DFT results

[PBEsol] HfZrSiGeO8 (I-4m2) (remark: doubtful: it includes the strain energy of another functional's geometry): HfZrSi2O8–HfZrGe2O8 mixing energy (I-4m2 endmembers as reference) = 8.117 meV per atom